Computed values

1. oxygen vacancy in amorphous tin–zinc oxide (Sn:Zn atomic ratio 2:1), 12 sampled electron trap sites, E_F at the CBM: HSE06 (relaxed in HSE06) (remark: a learned potential made the glass; not checked against measurements) fraction of sites where charge state +2 has the lowest formation energy 83 %, fraction of sites where charge state 0 has the lowest formation energy 17 %